1. Ba5Ac2Nb16O40 (space group Pm), wavelength: 555, thickness: 200: DFT-r2SCAN colour coordinate a* 4, colour coordinate b* 4, chroma √(a*² + b*²) 5, solar absorption efficiency of a flat surface 72 %, luminous transmittance in daylight (200 nm film) 3 %, hyperbolic bandwidth 0.00 eV
2. MgHf2N3 (space group No. 164), wavelength: 633, thickness: 10: DFT-PBEsol smallest principal value of ħω_p 2.46 eV, photon-energy span of the optically clear window above the lowest-lying plasmon mode 0.00 eV, power reflection coefficient at 633 nm 34 %, negative of the ratio of the real to the imaginary part of the permittivity at 633 nm 0.12, CIE L* 56, colour coordinate a* 14
3. BaP8 (space group No. 2): DFT-r2SCAN enthalpy of formation -0.27 eV per atom
4. CaPt5 (space group No. 191): DFT-r2SCAN net magnetization 0.00 μ_B/atom
5. dicalcium nitride (Ca2N) (space group No. 166): phonons alone in PBEsol, at 300 K 300 K mean free path of conduction electrons 29.5 nm
6. BaHfS3 (space group P63/mmc): DFT-r2SCAN net magnetization 0.00 μ_B/atom
7. K2Be(CO3)2 (space group No. 5): DFT-HSE06 computed lowest direct bandgap 6.72 eV
8. LiAgBr2 (space group No. 31): DFT-r2SCAN high-frequency dielectric constant 3.26, frequency of the softest optical mode at the Brillouin-zone center 19 cm-1, highest Γ-point phonon frequency including LO–TO splitting 342 cm-1, mean polar phonon frequency 77 cm-1
9. Mg2GePCl5 (space group No. 156): r2SCAN+rVV10 net magnetization 0.00 μ_B/atom
10. HfZrTc4 (space group No. 216): PBEsol with the coupling to phonons γ 37.97 mJ/(mol K²)
11. β-silicon nitride (space group No. 176): DFT-r2SCAN 58.4 nm reflectivity calculated with time-dependent DFT 30.2 %, 30.4 nm reflectivity calculated with time-dependent DFT 0.93 %, absorption length at 58.4 nm (TDDFT) 6.2 nm, absorption length at 30.4 nm (TDDFT) 30.3 nm
12. ScCd3 (space group P63/mmc): r2SCAN, for the best-conducting or the mean polarisation ħω_p of the lowest plasmon (most conductive polarisation or polarisation average) 9.60 eV
13. LiZn2Cl5 (space group No. 4): r2SCAN+rVV10 frequency of the softest optical mode at the Brillouin-zone center 46 cm-1, highest Γ-point phonon frequency including LO–TO splitting 440 cm-1
14. Pb2SnF6 (space group No. 139): a learned potential, harmonic, on a structure that the potential relaxed and DFT didn't wavenumber of the lowest-lying q = 0 optical phonon computed with an ML potential (negative for an unstable mode) -121 cm-1, highest Γ-point phonon frequency without LO-TO splitting (machine-learning potential) 343 cm-1, lowest phonon frequency at cell-doubling wavevectors from a machine-learning potential (negative if imaginary) -131 cm-1, MLIP minimum phonon frequency ω_min (negative if imaginary, otherwise 0) -131 cm-1, highest phonon wavenumber calculated with a machine-learning force field 353 cm-1
15. lithium aluminum oxide (LiAlO2) (space group No. 129): r2SCAN+rVV10 computed lowest direct bandgap 4.81 eV
16. RhPd2H2 (space group I4/mmm): DFT-r2SCAN volumetric mass density 10.74 g cm⁻³, formation energy ΔEcp relative to the most competing phases 125 meV per atom, atomization energy per atom 3.62 eV per atom, D(EF) 0.57 per eV per atom
17. rhombohedral BTO: DFT-HSE06 computed E_gap 4.11 eV [measured: BaTiO3 (tetragonal, P4mm): band gap 3.2 eV (approximate)]
18. TeS (space group No. 154): DFT-r2SCAN enthalpy of formation 0.05 eV per atom
19. La2Ir2I (space group No. 187): DFT-r2SCAN atomic volume 29.0 Å³/atom
20. Zn3S4 (space group No. 15): DFT-r2SCAN atomic volume 20.2 Å³/atom
21. GdCo2B2 (space group No. 139): DFT-r2SCAN modulus of elasticity in shear 108.9 GPa, Young's modulus 264 GPa
22. K2P3 (space group No. 69): DFT-r2SCAN hole effective mass in the heaviest direction 2.547 m_0, splitting between the top two valence bands at the VBM 0.94 eV, complexity factor Nv*K* for electrons 1.4
23. sodium hexafluorostannate (Na2SnF6) (space group No. 70): r2SCAN, of the electrons alone, at long wavelengths double refraction 0.006, real part of the refractive index 1.351
24. Na5Li2P5O16 (space group No. 15): r2SCAN+rVV10 (remark: without LO-TO splitting) highest phonon wavenumber at q = 0 (without LO–TO splitting) 1308 cm-1